Zr10Si3Sb3 (P-62m), interstitial O / r²SCAN / change in total magnetic moment of the cell on adding one O atom: 0.00 μB